r2SCAN gives Be36(CPN)(CN2)35 (space group Fmm2) an electronic part of the relative permittivity at the r²SCAN level of 3.56. r2SCAN gives BiCuPdS3 (space group P212121, No. 19) an electronic part of the relative permittivity at the r²SCAN level of 18.30.